Computed values

compound; symmetry; theory; result
ScPd6Al; P4/mmm; r2SCAN; "N_3d(EF) of Sc in states/(eV·Sc atom) 0.44; N_4d(EF) of Pd in states/(eV·Pd atom) 0.67; N_3p(EF) of Al in states/(eV·Al atom) 0.17"
La4Sb2PTe; P2/m, #10; r²SCAN+rVV10; "N_5d(EF) of La in states/(eV·La atom) 0.41; N_4f(EF) of La in states/(eV·La atom) 0.063; N_5s(EF) of Sb in states/(eV·Sb atom) 0.001; N_5p(EF) of Sb in states/(eV·Sb atom) 0.080; N_3p(EF) of P in states/(eV·P atom) 0.060; N_5s(EF) of Te in states/(eV·Te atom) 0.002"
Zr2TiNi3PdAs4; Pm, #6; r2SCAN; "N_4d(EF) of Zr in states/(eV·Zr atom) 0.28; N_3d(EF) of Ti in states/(eV·Ti atom) 0.60; N_3d(EF) of Ni in states/(eV·Ni atom) 0.21; N_4d(EF) of Pd in states/(eV·Pd atom) 0.085; N_4s(EF) of As in states/(eV·As atom) 0.007; N_4p(EF) of As in states/(eV·As atom) 0.075"
Nb5Ga2Al; I4/mcm; r2SCAN; "N_4d(EF) of Nb in states/(eV·Nb atom) 0.75; N_4s(EF) of Ga in states/(eV·Ga atom) 0.017; N_4p(EF) of Ga in states/(eV·Ga atom) 0.18; N_3p(EF) of Al in states/(eV·Al atom) 0.19"